{"compound": "beta-gallium(III) oxide", "system": "vanadium on the Ga site, charge 0, spin 1, on the Ga site with 6 O at a mean 2.00 Å, about Cs symmetry, nucleus: Ga with 6 O at 1.94 to 2.08 Å, 3.05 Å from the atom with the most spin, mean of 2 alike", "method": "r²SCAN on HSE06 geometries", "remark": "the isotropic part lacks core polarization; in a test radical the isotropic part was over 25% off the all-electron value", "⁶⁹Ga isotropic hyperfine coupling [MHz]": 59.4, "⁶⁹Ga anisotropic hyperfine parameter b (A∥ = a + 2b) [MHz]": 0.95}
{"compound": "regular Si–Si bond with an extra F near the interface of SiO2 on Si0.75Ge0.25(001) strained to the silicon lattice", "system": "1.5 Å into the Si0.75Ge0.25 from interface 1", "method": "r²SCAN", "remark": "one site in one model; the passivant doesn't stay bonded at the defect; the defect moves or rebonds away from this site; its depth differs with its charge; not checked against measurements", "F binding energy, E_F at the valence band top of Si0.75Ge0.25, reference interstitial F 8.4 Å into Si0.75Ge0.25, positive when bound [eV]": 1.59, "ΔE_b (positive if bound) with respect to F_i 8.4 Å deep in the Si0.75Ge0.25, E_F at midgap(Si0.75Ge0.25) [eV]": 1.87, "binding energy (bound if positive) versus interstitial F at a depth of 8.4 Å in Si0.75Ge0.25, Fermi energy at the CBM of Si0.75Ge0.25 [eV]": 1.82}
{"compound": "neutral complex [Zr(C6H4NO2)(OH)3(H2O)] in water", "system": "distorted octahedral, singlet, ligand bound by 1 carboxyl O and 1 ring N; ligand, in any protonation state: picolinate", "method": "ωB97M-V/SMD//B3LYP-D4 with no outer waters", "Wiberg index of the zirconium–carboxyl oxygen bond": 0.46, "Zr-N(ring) bond order (Wiberg)": 0.30, "WBI_min(Zr–OH)": 0.86, "maximum Zr–OH Wiberg bond index": 0.89, "Wiberg bond order between Zr and coordinated water": 0.26}
{"compound": "aqueous oxidation of the Si-H bond of SiH3-H by peracetic acid with HF", "system": "3 further explicit waters, etchant at 1 mol/L, its parts already together, one-step oxidation", "method": "PBE0-D3(BJ)/SMD//B3LYP-D4", "remark": "this method missed its lab check; the change with temperature is unreliable", "log10 of the per-bond transition state theory rate in s⁻¹ at 80 °C with 1 M preformed etchant complex": -5.5}
{"compound": "amorphous InGaO_x (In/Ga = 3/1)", "system": "O atom (bonded to 1 In and 2 Ga; 3.87 Å from the defect) at an O vacancy with one H 3.6 Å away (charge -1; as H on metal; the missing O was bonded to 3 In and 1 Ga; the metals nearest to the vacant site are Ga at 1.3 Å, In at 1.7 Å, In at 2.6 Å, In at 2.6 Å and In at 3.7 Å)", "method": "LAK on r²SCAN geometries", "remark": "such values missed their lab check; a learned potential made the glass; metals trap two of the electrons, and in HSE06 such forms are almost never as stable as charge +1", "¹⁷O C_Q [MHz]": 5.41}
{"compound": "palladium cluster (n = 3) on a monolayer MoSe2 support", "system": "lowest form found, unreacted with the surface", "method": "GGA-PBEsol", "remark": "the same calculation in r2SCAN+rVV10 missed its lab check", "energy gain per atom on clustering of isolated adatoms (positive if clustering is favorable) [eV]": 0.16, "binding energy of one atom to the rest of the adsorbed cluster, relative to an isolated adatom (positive if bound) [eV]": 0.39, "energy per atom above the bulk-metal reference [eV]": 1.69, "average energy per atom needed to remove all atoms of the cluster from the surface to vacuum as free atoms [eV]": 2.75}
{"compound": "hydroxylated (111)-oriented slab of bixbyite Y2O3 with 3.1 bridged OH groups per nm²", "system": "F atom (in C2F3O2; bonded to C; one of 2 alike) of the adsorbed product of the step OH* + CF3COOH → O2CCF3* + H2O, coverage 0.52 per nm²", "method": "PBEsol ΔSCF on r²SCAN+rVV10 geometries", "remark": "its lab check passed, but had no case like this; the product may have lower forms", "E_B(F 1s) (adsorbate-free surface E_vac = 0, calibrated to one experimental line) [eV]": 693.13}
{"compound": "neutral complex [ReO3(C2H4O2)(OH)] in water", "system": "distorted trigonal bipyramidal, singlet, ligand bound by 1 carboxyl O, protonated at carboxyl O; ligand, in any protonation state: acetate", "method": "B3LYP-D4/C-PCM with no outer waters", "Re–O(carboxyl) bond length [Å]": 2.491, "shortest Re–oxo ligand bond [Å]": 1.710, "longest bond length from Re to oxo [Å]": 1.716, "bond distance between rhenium and the hydroxyl oxygen [Å]": 1.880}
{"compound": "breaking of the silicon-silicon bond in Si(SiH3)F2-SiH3 (a molecular model of silicon) by the HF2⁻ ion in water", "system": "1 further explicit water, etchant at 1 mol/L, associative path", "method": "ωB97M-V/C-PCM//B3LYP-D4", "remark": "this method missed its lab check; the change with temperature is unreliable; with so few waters the barrier may be far off", "base-10 logarithm of the per-bond Eyring rate in s⁻¹ at 80 °C and an etchant concentration of 1 mol L⁻¹": 4.2}
{"compound": "bixbyite indium(III) oxide", "system": "Al_{In}–N_{O} pair, charge 0, spin 1/2, on the In site with 6 O at a mean 2.18 Å, about C1 symmetry, nucleus: O with 4 In at 2.16 to 2.24 Å, 2.97 Å from the atom with the most spin", "method": "HSE", "a_iso(¹⁷O) [MHz]": -3.94, "¹⁷O dipolar hyperfine coupling T (A∥ = a_iso + 2T) [MHz]": -4.56, "¹⁷O quadrupole coupling constant [MHz]": 2.11, "quadrupole asymmetry parameter": 0.60, "spin-up minus spin-down electron count in the atom's Voronoi cell [electrons]": 0.023, "site-projected net spin of s character (PAW sphere) [electrons]": 0.001}
{"compound": "borophosphosilicate glass with a 3:2:14 molar ratio of boron to phosphorus to silicon (model composition Si28B6P4O75)", "system": "reaction Si-O + H2S → Si-SH + H-O of one molecule with one Si-O bond, lowest found in a search over such bonds", "method": "PBE0-D3(BJ) on r²SCAN+rVV10 geometries", "remark": "barely checked against measurements; the glass is a bond-switching model; probably about 0.2 eV too low, to judge by coupled cluster on molecules; includes a lasting rearrangement of the glass", "energy of the transition state with respect to the separated reactants (free molecule and glass) [eV]": 0.99}
{"compound": "aqueous acid attack by H3O⁺ on cluster-modeled WO3 (WO2(OH)-OWO2OH) with hydrolytic W-O bond rupture", "system": "6 further explicit waters, etchant at 1 mol/L, hydrolysis", "method": "B3LYP-D4/C-PCM", "remark": "this method missed its lab check; the metal has fewer neighbors than in many solids, so may react far more easily than its film; the metal may hold too few waters; ωB97M-V's barriers on metals are below measured ones; forms with a further bridge, which can be much lower, were left out", "free energy rise between the two structures that determine the ωB97M-V barrier (25 °C) [kJ mol⁻¹]": 49.7}
{"compound": "GaF3(01-12) at its fivefold site", "system": "ligand transfer F* + BCl3 → Cl* + BFCl2, which hands Cl to a top Ga atom (originally bonded to 5 F; already with 1 Cl in place of as many F), 2.01 nm² cell", "method": "RPBE//r²SCAN+rVV10", "remark": "r2SCAN+rVV10 missed its lab check on barriers; other bonds change too", "activation barrier from an intermediate [eV]": 0.42, "E_TS − E_separated reactants [eV]": 0.27, "reverse activation energy from an intermediate [eV]": 0.33}
{"compound": "near-interface O vacancy in a-Al2O3/β-Ga2O3(-201)", "system": "0.8 Å into the β-Ga2O3 from interface 2, total charge +1, reaction: H in the O vacancy → the vacancy + H on a nearby anion", "method": "r²SCAN", "remark": "one path at one site in one model; only H's modes are counted; not checked against measurements", "zero-point energy contribution to the forward reaction barrier for hydrogen (¹H) [eV]": -0.042, "ZPE correction to the forward barrier (D) [eV]": -0.030, "zero-point energy correction to the reverse barrier for hydrogen [eV]": -0.148, "zero-point vibrational energy correction to the reverse activation barrier, deuterium isotope [eV]": -0.104, "ΔZPE of reaction for H [eV]": 0.105, "ZPE correction to ΔE_rxn with D in place of H [eV]": 0.074}
{"compound": "polar Pca2₁ phase of ZrO2 with 3.12 cat.% Ba and 3.12 cat.% Mo", "system": "stress-free, one quasi-random Zr30BaMoO64 cell, uniform polarization reversal through the tetragonal structure", "method": "HSE06 on r²SCAN+rVV10 geometries", "computed energy gap (at the transition state) [eV]": 3.41}
{"compound": "amorphous In-Ga oxide (In:Ga = 1:5)", "system": "H atom (of a hydroxyl; nearest O at 0.974 and 2.07 Å; its O has Ga at 1.89 Å (which has 4 O), Ga at 2.03 Å (6 O)) at interstitial H (charge +1; as a hydroxyl; nearest metals Ga at 2.3 Å, Ga at 2.5 Å, Ga at 2.5 Å, Ga at 2.7 Å and Ga at 3.2 Å)", "method": "r²SCAN", "remark": "such values missed their lab check, which had only other elements; a learned potential made the glass", "C_Q (e²qQ/h) of ²H [MHz]": 0.265, "η (EFG)": 0.10}